Calculated properties

We ran r²SCAN+rVV10+SOC on In4AlAs2P3 (Imm2) (remark: doubtful: it includes the strain energy of another functional's geometry) and found that its enthalpy of formation is -0.40 eV atom⁻¹.